RPBE on r2SCAN geometries gives Cu on V's site in V2N in P-31m (rich limits set by the pure elements or spontaneous vacancies, ignoring other compounds) (remark: not checked against measurements) a heat of solution of bulk copper at the V-rich limit of 2.63 eV and a heat of solution of bulk copper at the N-rich limit of 1.35 eV.

r2SCAN+rVV10 gives the etch step (*Ge)2(*SiF)GeF + H(g) → (*Ge)2GeHF + *SiF• (H• breaking the Ge-Si dimer bond, from the Ge side) on Si₀.₅Ge₀.₅(100)-(2×1) surface, each dimer atom capped by one F (1.22 nm² surface cell) (remark: not checked against measurements; one random arrangement of the alloy) a reaction energy referenced to the separated reactants of -1.32 eV and an energy change of reaction from isolated reactants to product, best site found of -1.46 eV.

r²SCAN predicts that wurtzite-structure AlN with 16.7% of its cation sites occupied by Gd ((0001) epitaxial film, +2% biaxial strain, alloy modeled by one Al₄₀Gd₈N₄₈ SQS) (remark: not checked against measurements) has a piezoelectrically stiffened longitudinal sound velocity along the c axis of 8.31 km s⁻¹.

CCSD(T)//ωB97X-D3(BJ) predicts that the formation of the RuH(CO)⁺/H⁻ ion pair in electron collisions with free RuH₂(CO) molecules (remark: not checked against measurements) has a thermochemical onset at 0 K of 10.30 eV.

ωB97M-V//PBE0-D3(BJ) predicts that the gas-phase reaction ZrH4 + NH3 → ZrH3(NH2) + H2 (remark: not checked against measurements) has an enthalpy of reaction at 298 K of -127.7 kJ mol⁻¹, a Gibbs free energy change of the reaction at 298 K and 1 bar of -130 kJ mol⁻¹, a Gibbs free energy change of the reaction at 500 K and 1 bar of -132 kJ mol⁻¹ and a Gibbs free energy change of the reaction at 700 K and 1 bar of -135 kJ mol⁻¹.

LAK on r2SCAN geometries gives an O atom (bonded to 2 In, 1 Ga and 1 Zn at 1.98 to 2.31 Å) in amorphous oxide with a metal composition of In:Ga:Zn = 3:1:1 (quenched sample no. 2, free of defects) (remark: such values missed their lab check; a learned potential made the glass) a ¹⁷O quadrupole coupling C_Q (eQV_zz/h) of 3.48 MHz.

r2SCAN+rVV10 on r2SCAN geometries predicts that a single Zn interstitial in a-C:H with 36% H content (charge: 0, configurational average over supercells) (remark: not checked against measurements; the glass is a bond-switching model; a lower path may be missing) has a barrier for 10 Å migration out of its deepest site of 2.10 eV.

harmonic transition-state theory on RPBE//rev-vdW-DF2 predicts that the bond scission of adsorbed SiH₃N(CH₃)₂ that gives SiH₂N(CH₃)₂* and H* on molybdenum (111) (remark: it probably has a faster way to split) has a lg(k_fwd/s⁻¹) at 200 °C of 12.9, a lg(k_fwd/s⁻¹) at 300 °C of 12.9, a lg(k_fwd/s⁻¹) at 400 °C of 12.9, a log10 of the site-normalized backward rate constant in s⁻¹ at unit coverages, 300 °C of -0.1 and a common logarithm of the reaction probability per molecule striking the surface from the gas at 300 °C of 0.0.

optB88-vdW//rev-vdW-DF2 gives the elementary step Al(N(CH₃)₂)3Cl* → Al(N(CH₃)₂)2Cl* + N(CH₃)₂* over the Al-terminated (110) surface of Al₃Ta (remark: the same calculation in rev-vdW-DF2 missed its lab check; the barrier may be too low, as DFT didn't follow the whole path) a forward barrier Ea,fwd, referenced to the adsorbed reactant of 0.34 eV.

HSE06 on r2SCAN geometries predicts that an In atom (neighbours O at 2.09, 2.18, 2.20, 2.20 and 2.22 Å; nearest metal Zn at 3.05 Å; 4.85 Å from the defect) at an O vacancy (charge +1; the missing O was bonded to 2 In and 2 Zn; nearest metals Zn at 1.8 Å, Zn at 1.9 Å, In at 2.2 Å, In at 2.6 Å and Ga at 3.3 Å) in amorphous oxide with a metal composition of In:Ga:Zn = 2:1:2 (remark: a learned potential made the glass; it may ionize in a larger cell; this form is never the stable one in HSE06) has a s-projected atomic spin population (PAW sphere) of 0.003 electrons, a p component of the local spin magnetization in the PAW sphere of 0.000 electrons and a spin-up minus spin-down d occupation in the atom's PAW sphere of 0.000 electrons.

optB88-vdW//rev-vdW-DF2 predicts that cyclo[CH(SiH3)CHCHCHCH] adsorbed on Si-terminated C49-TiSi2(021) (axes a < c < b) (remark: the same calculation in rev-vdW-DF2 missed its lab check on binding energies) has a harmonic ΔG_ads at 200 °C, 10 Pa of 0.07 eV, a harmonic ΔG_ads at 300 °C, 10 Pa of 0.41 eV and a harmonic ΔG_ads at 400 °C, 10 Pa of 0.74 eV.

DD-RSH-CAM gives Gd at the Zn position (Gd_Zn) in GaInZnO₄ in R3m a d_min(Gd–O), q = +1 of 2.15 Å and a gadolinium displacement from the lattice site in the +1 charge state of 0.03 Å.

PBE0-D3(BJ)//ωB97X-D3(BJ) predicts that gaseous ScEtCl2 (name: dichloro(ethyl)scandium) (remark: not checked against measurements) has a vertical ionization energy of 9.22 eV, an AIE of 8.34 eV, a vertical electron affinity of 0.74 eV, an adiabatic EA (anion rearranges during geometry optimization) of 1.18 eV and a vertical detachment energy (VDE) of the structurally rearranged anion of 1.59 eV.

ωB97M-V/SMD//B3LYP-D4 gives the aqueous cleavage of the Si-O bond of Si(NH2)(OH)2-OSiH3 (a cluster model of silicon oxynitride) by acid hydrolysis with H3O⁺ (3 further explicit waters, etchant at 1 mol/L, associative path) (remark: this method missed its lab check) a ΔG of the reactant complex vs. separated reactants (25 °C) of -5.0 kJ mol⁻¹, a G(TS1) − G(separated reactants) for Si–O formation at 25 °C of 0.6 kJ mol⁻¹, a Gibbs free energy of the first intermediate (adduct) relative to the separated reactants at 25 °C of -8.2 kJ mol⁻¹, a Gibbs free energy of the second intermediate (adduct) relative to the separated reactants at 25 °C of 6.3 kJ mol⁻¹, a free energy of the H-transfer transition state TS3 relative to the isolated reactants at 25 °C of 18.9 kJ mol⁻¹ and a relative Gibbs energy of intermediate 3 (adduct, 25 °C, separated reactants = 0) of 9.2 kJ mol⁻¹.

r2SCAN+rVV10//rev-vdW-DF2 predicts that the bond scission of adsorbed SiICH₂CHCH₂ that gives CH₂CHCH₂* and SiI* on the Si-terminated (111) surface of CoSi₂ (remark: not checked against measurements) has a reaction energy with each species adsorbed separately of -0.21 eV.

HSE predicts that Mo on Al's site in InAl7N8 in Cm (an ordered alloy, on the 4b site with 4 N neighbours at a mean 1.90 Å, with the pure elements as reservoirs) (remark: a hybrid suits this metal reservoir poorly; not checked against measurements) has a defect formation energy ΔHD,q (q = -1, EF = EV) of 9.19 eV.

PBEsol ΔSCF on r2SCAN+rVV10 geometries gives a C atom (in C7H9Ru; bonded to 2 H and 2 C) of the adsorbed product of the step O-H* + Ru(EtCp)2 → O-Ru(EtCp)* + EtCpH on monoclinic HfO₂(1̄11) hydroxylated to 2.3 bridged and 2.3 terminal OH groups/nm² (coverage 0.76 × 10¹⁴ cm⁻²) (remark: its lab check passed, but had no case like this; the product may have lower forms) a BE(C 1s) relative to E_vac of the surface prior to adsorption (single-line experimental calibration) of 290.25 eV.

r2SCAN-D4/SMD//B3LYP-D4 predicts that the aqueous cleavage of the Si-O bond of Si(OH)2-O in the ring Si(OH)2O(SiH2O)3 (a cluster model of SiO2) by HF2⁻ (explicit solvation by 3 further H2O, 1 mol dm⁻³ etchant, by an associative mechanism) (remark: this method missed its lab check) has an effective activation Gibbs energy at 25 °C (maximum rise above the lowest preceding minimum, reactants included) of 37.3 kJ mol⁻¹ and a log10 of the Eyring rate constant per bond (s⁻¹) at 25 °C and 1 M etchant of 6.3.

r2SCAN+rVV10 gives a C atom (in C8H10O2Ru; bonded to O and Ru, and to 3 W of the surface; C-O 1.38 Å, C-Ru 2.10 Å, C-surface W 2.05 to 2.33 Å) of reacted tricarbonyl(2,3-dimethylbutadiene)ruthenium (split into C8H10O2Ru (on W) and CO (on W)) on W(110) (clean surface) (coverage 0.88 × 10¹⁴ cm⁻²) (remark: other products may be lower) a height above the topmost non-hydrogen atom of the adsorbate-free surface of 1.4 Å.

LAK gives a Pt vacancy in a stack of monoclinic HfO2(010) between Pt(111) electrodes (outermost electrode layer at interface 1, site coordinated by 1 O + 9 Pt, 9.4×10¹³ cm⁻²) (remark: one site in one model; run without spin; not checked against measurements) a formation energy at the electrode's Fermi level (against fcc Pt) of 0.70 eV.

RPBE ΔSCF on r2SCAN+rVV10 geometries predicts that a C atom (bonded to H and 2 C; one of 5 alike) of intact adsorbed aniline on Ru(0001), with a quarter layer of O in hcp hollows (2×2) (coverage 0.99 per nm²) (remark: its lab check passed, but had no case like this) has an EB(C 1s) (EF = 0, calibrated to one experimental line) of 284.31 eV.

r2SCAN+rVV10 gives rutile-type TiO₂ with 2 substitutional Bi on the Ti sublattice and 1 vacancy on the O sublattice per 8-formula-unit cell (lowest-energy configuration in the search, zero-stress geometry, symmetry Cm) (remark: not checked against measurements) a fractional contribution of oxygen to the valence band edge of 0.67, a fractional contribution of bismuth to the valence band edge of 0.22, a fractional contribution of titanium to the valence band edge of 0.11, a fractional contribution of titanium to the conduction band edge of 0.91 and a fractional contribution of oxygen to the conduction band edge of 0.06.

rev-vdW-DF2 predicts that the reaction CH2NH2* → CH2NH* + H* on Si-terminated MnP-type RhSi(011) (axes b < a < c) (remark: not checked against measurements) has a reaction energy with each species adsorbed separately of 0.20 eV.

rev-vdW-DF2//r2SCAN+rVV10 predicts that a neutral Mg atom on In's site in clean InN(0001)-2×2 with In adatoms (1.30 nm² cell) (remark: r2SCAN+rVV10 missed its lab check; includes a rearrangement of the surface; its electronic state is in doubt; the polar slab has an unscreened field) has a segregation energy from the fifth atomic layer to the top atomic layer (a site that bears an adatom) (negative if favourable) of -0.61 eV.